Simulation summary

rev-vdW-DF2 run on pristine Ag(111), ordered monolayer of the carboxylic acid C7H6O2 (R-COOH → RCOO* + ½ H2, R = phenyl), surface density 3.97 molecules per nm², 2 in each cell (remark: not checked against measurements) finished: reaction energy per molecule (from the uncoated surface and the gas, negative if favourable) = -0.57 eV, reaction energy per area (from the uncoated surface and the gas, negative if favourable) = -2.3 eV/nm², work function of the uncoated surface = 4.78 eV
transition-state theory on RPBE//r2SCAN+rVV10 run on (10-10)-oriented GaN functionalized with a single NH2 at every surface Ga site and a single H at every surface N site, reaction NH2* + H2O2 → OOH* + NH3 (surface group's replacement), in-plane supercell area of 0.99 nm² (remark: not checked against measurements) finished: log10 of the rate of crossing the barrier in s⁻¹ (from the gas at 1 Torr, per free site, 100 °C) = -10.9, log10 of the rate of crossing the barrier in s⁻¹ (from the gas at 1 Torr, per free site, 200 °C) = -8.5, log10 of the rate of crossing the barrier in s⁻¹ (from the gas at 1 Torr, per free site, 300 °C) = -7.0, log10 of the rate of crossing the barrier in s⁻¹ (from the gas at 1 Torr, per free site, 400 °C) = -5.8, log10 of the rate constant of crossing the barrier in s⁻¹ (from the adsorbed state, 100 °C) = -1.8, log10 of the rate constant of crossing the barrier in s⁻¹ (from the adsorbed state, 200 °C) = 1.2